Compound, Case, Theory, Remark, Result
surface reaction SiClN(CH₃)₂* → SiN(CH₃)₂* + Cl* on the Si-terminated PtSi(011) surface (axes b < a < c), -, RPBE//rev-vdW-DF2, -, Ea from the adsorbed reactant 0.65 eV
"loss of one H atom from adsorbed SiH₂F to the surface, forming SiHF* and H*, on Si-terminated TiSi₂ (C54) (111)", -, rev-vdW-DF2, this method missed its lab check, Ea from the adsorbed reactant 0.20 eV
splitting of Ti(C₂H₄)Cl₃* into TiCl₃* and C₂H₄* on the Al₃Ti(110) surface with aluminum as the outermost layer, -, RPBE//rev-vdW-DF2, -, Ea from the adsorbed reactant 0.52 eV
the reaction Ir(Me-amd)(CO)2* → Ir(Me-amd)(CO)* + CO* on Ir(111), "Me-amd: N,N'-dimethylacetamidinate", RPBE//rev-vdW-DF2, -, Ea from the adsorbed reactant 0.82 eV; apparent activation energy relative to the gas-phase reactant -0.64 eV
reaction NiCp2* → Ni(Cp)* + (Cp)* on Ni-terminated δ-Ni2Si(100) (axes b < a < c) precovered with 6.4 CH3 per nm², periodic surface cell of 1.57 square nanometres, optB88-vdW//rev-vdW-DF2, the same calculation in rev-vdW-DF2 missed its lab check on clean surfaces' barriers; a lower path may have been missed; DFT didn't follow the whole path, Ea from the adsorbed reactant 1.54 eV; apparent activation energy relative to the gas-phase reactant 0.49 eV
C₂H₅(ads) → CH₃(ads) + CH₂(ads) on γ-TiAl(110) with Al termination, -, rev-vdW-DF2, this method missed its lab check, Ea from the adsorbed reactant 1.17 eV
CH₂C(C)N* → CH₂CC* + N* on the Al-terminated Al₃Ta(110) surface, -, rev-vdW-DF2, this method missed its lab check, Ea from the adsorbed reactant 1.40 eV
the reaction Ru(acac)* → Ru(CH3C(O)CC(CH3)O)* + H* on Ru/Si-terminated CsCl-type RuSi(110), acac: acetylacetonate, RPBE//rev-vdW-DF2, "the barrier may be too low, as DFT didn't follow the whole path", Ea from the adsorbed reactant 1.64 eV
decomposition of chemisorbed or physisorbed SiF₂ to surface-bound SiF and F on Co/Si-terminated CoSi(100), -, rev-vdW-DF2, this method missed its lab check, Ea from the adsorbed reactant 0.72 eV; apparent activation energy relative to the gas-phase reactant -1.42 eV
"loss of one H atom from adsorbed CH₃ to the Rh(211) surface, leaving CH₂* and H*", -, RPBE//rev-vdW-DF2, -, Ea from the adsorbed reactant 0.42 eV
PO* dissociation to O* and P* on the Mo(110) surface, -, rev-vdW-DF2, this method missed its lab check, Ea from the adsorbed reactant 0.13 eV
reaction Ti(CH3CH(CH3)O)4(NH2)* → Ti(CH3CH(CH3)O)3(NH2)* + CH3CH(CH3)O* on N/Ti-terminated TiN(100), -, RPBE//rev-vdW-DF2, -, Ea from the adsorbed reactant 1.04 eV
the reaction CH3I* → CH3* + I* on Co(0001), -, rev-vdW-DF2, this method missed its lab check, Ea from the adsorbed reactant 0.43 eV; apparent activation energy relative to the gas-phase reactant -0.52 eV
decomposition of chemisorbed or physisorbed AlCl₂I to surface-bound AlCl₂ and I on Al/Sc-terminated Al₃Sc(111), -, optB88-vdW//rev-vdW-DF2, the same calculation in rev-vdW-DF2 missed its lab check, Ea from the adsorbed reactant 0.10 eV; apparent activation energy relative to the gas-phase reactant -2.11 eV
the reaction COOH* → CO2* + H* on Ru(0001) precovered with 11.8 O per nm², 1.02 nm² cell, optB88-vdW//rev-vdW-DF2, the same calculation in rev-vdW-DF2 missed its lab check on clean surfaces' barriers, Ea from the adsorbed reactant 1.47 eV; transition-state energy relative to the separately adsorbed products 1.71 eV
splitting of SiH₃N(CH₃)₂* into N(CH₃)₂* and SiH₃* on the Mo₅Si₃(110) surface with silicon as the outermost layer, -, r²SCAN+rVV10//rev-vdW-DF2, the same calculation in rev-vdW-DF2 missed its lab check; further bonds break past the saddle, Ea from the adsorbed reactant 0.58 eV; apparent activation energy relative to the gas-phase reactant -1.06 eV
the reaction SiH3N(CH3)2* → SiH2N(CH3)2* + H* on Si-terminated TaSi2(10-12), -, rev-vdW-DF2, this method missed its lab check, Ea from the adsorbed reactant 0.10 eV; apparent activation energy relative to the gas-phase reactant -1.55 eV
elementary step H₂O* → OH* + H* on the Si termination of tetragonal MoSi₂(112) at 14.5 nm⁻² O precoverage, periodic surface cell of 1.24 square nanometres, optB88-vdW//rev-vdW-DF2, "the same calculation in rev-vdW-DF2 missed its lab check on clean surfaces' barriers; the surface itself rearranges; the layer has a lower arrangement that the search missed; the barrier may be too high, as the path starts above the reactants' lowest state; the layer rearranges into a higher form than its reference, and a lower one may exist; may include a further rebuilding of the surface", Ea from the adsorbed reactant 1.50 eV
the reaction CH3N* → CH2N* + H* on Hf/N-terminated HfN(100), -, r²SCAN+rVV10//rev-vdW-DF2, the same calculation in rev-vdW-DF2 missed its lab check; the program warned about an electronic state, Ea from the adsorbed reactant 0.49 eV
the reaction cyclo[CH(SiH2)CHCHCHCH]* → (Cp)* + SiH2* on Si-terminated MnP-type RhSi(011) (axes b < a < c), -, r²SCAN+rVV10//rev-vdW-DF2, the same calculation in rev-vdW-DF2 missed its lab check, Ea from the adsorbed reactant 0.86 eV
CH₂NH* → CHNH* + H* on the Si-terminated NiSi₂(111) surface, -, rev-vdW-DF2, this method missed its lab check, Ea from the adsorbed reactant 0.93 eV; apparent activation energy relative to the gas-phase reactant -0.49 eV
reaction Mo(CH3C(CH2)(CH3)N)((CH3)3CN)* → Mo((CH3)3CN)* + CH3C(CH2)(CH3)N* on Si-terminated Mo3Si(110), -, r²SCAN+rVV10//rev-vdW-DF2, the same calculation in rev-vdW-DF2 missed its lab check, Ea from the adsorbed reactant 1.02 eV
reaction AlH(iPr-amd)* → Al(iPr-amd)* + H* on Cu(111), "iPr-amd: N,N'-diisopropylacetamidinate", optB88-vdW//rev-vdW-DF2, the same calculation in rev-vdW-DF2 missed its lab check, Ea from the adsorbed reactant 0.14 eV
the reaction SiHF2* → SiF2* + H* on Si-terminated CoSi2(111), -, optB88-vdW//rev-vdW-DF2, the same calculation in rev-vdW-DF2 missed its lab check, Ea from the adsorbed reactant 0.38 eV
dissociation of adsorbed AlI₃ into adsorbed AlI₂ and I on Al/Ni-terminated NiAl(110) with 12.8 preadsorbed Al atoms per nm², periodic surface cell of 0.94 square nanometres, optB88-vdW//rev-vdW-DF2, the same calculation in rev-vdW-DF2 missed its lab check on clean surfaces' barriers, Ea from the adsorbed reactant 0.28 eV; apparent activation energy relative to the gas-phase reactant -1.69 eV
reaction HMe-amd* → Me-amd* + H* on Al/Co-terminated CoAl(110), "HMe-amd: N,N'-dimethylacetamidine, Me-amd: N,N'-dimethylacetamidinate", RPBE//rev-vdW-DF2, -, Ea from the adsorbed reactant 0.51 eV; apparent activation energy relative to the gas-phase reactant 0.29 eV
Ta(NH₂)Br₃* → Ta(NH)Br₃* + H* on the N-terminated ε-TaN(101̄1) surface, -, RPBE//rev-vdW-DF2, -, Ea from the adsorbed reactant 1.08 eV
formation of MoCl* and Cl* from MoCl₂* on the Mo/N-terminated β-Mo₂N(001) slab, -, optB88-vdW//rev-vdW-DF2, the same calculation in rev-vdW-DF2 missed its lab check, Ea from the adsorbed reactant 0.67 eV
splitting of Al(CH₂CHCH₂)Cl* into AlCl* + CH₂CHCH₂* on the mixed aluminum/iridium-terminated IrAl(110) surface, -, optB88-vdW//rev-vdW-DF2, the same calculation in rev-vdW-DF2 missed its lab check, Ea from the adsorbed reactant 0.36 eV
CH₃CCH₃* → CH₃CCH₂* + H* on the Si-terminated tetragonal WSi₂(112) surface, -, r²SCAN+rVV10//rev-vdW-DF2, the same calculation in rev-vdW-DF2 missed its lab check, Ea from the adsorbed reactant 0.89 eV
"loss of one Cl atom from adsorbed BCl₃ to the Ni(111) surface, leaving BCl₂* and Cl*", -, RPBE//rev-vdW-DF2, "the reactant is unbound in this method, so this means little", Ea from the adsorbed reactant 0.09 eV
splitting of CH₃N(CH)CH₂* into CH₃NCH₂* and CH* on the RuAl(100) surface with aluminum as the outermost layer, -, r²SCAN+rVV10//rev-vdW-DF2, the same calculation in rev-vdW-DF2 missed its lab check, Ea from the adsorbed reactant 1.13 eV